First-principles data

HSE gives BaPdO₃ in P6₃mc (+2.4% uniaxial strain parallel to [112̄0]) a theoretical band-gap energy of 3.33 eV. DD-RSH-CAM predicts that In2SSeTe in Cm has a theoretical band-gap energy of 1.48 eV. HSE predicts that NaSrAlH6 in F-43m (+4.5% shear strain between [001] and [110]) has a theoretical band-gap energy of 3.62 eV. GGA-PBEsol gives nitratine (NaNO3) in R-3c a theoretical band-gap energy of 3.05 eV. SCAN+rVV10 gives Cs2Ag2SeTe in P-6m2 (on the lattice of Rb2Ag2SeTe) a theoretical band-gap energy of 0.48 eV. HSE gives Mg₅InGa in P4/mmm a theoretical band-gap energy of 0.00 eV. r²SCAN gives MgCd₂Se₃ in Cmc2₁ a theoretical band-gap energy of 1.83 eV. HSE gives Ge3Si11 in R3m (+0.8% uniaxial strain along [1-100]) a theoretical band-gap energy of 1.05 eV. HSE gives ordered Cd₀.₅Hg₀.₅Se₀.₂₅S₀.₅Te₀.₂₅ in Pm (-1% uniaxial strain parallel to [010]) a theoretical band-gap energy of 0.27 eV. QSGW gives IO₂F in Cc (+3% (010) biaxial strain) a theoretical band-gap energy of 5.01 eV. PBEsol+SOC gives CeNiO3 in R-3c (remark: not the ground state; doubtful) a theoretical band-gap energy of 0.00 eV. evGW@r²SCAN predicts that BaPtS₆ in P1̄ has a theoretical band-gap energy of 3.20 eV. HISS gives Fr₂AgBiBr₂Cl₄ in I4/mmm a theoretical band-gap energy of 2.92 eV. LAK predicts that Hf3Fe2Ni in P4/mmm (+3% uniaxial strain along [100]) has a theoretical band-gap energy of 0.00 eV. LDA gives CsLiGeF₆ in P312 a theoretical band-gap energy of 6.04 eV. r²SCAN gives ZnTeO₄ in P2/c (ε_biax = +3.6% in the (010) plane, all other strains zero) a theoretical band-gap energy of 1.20 eV.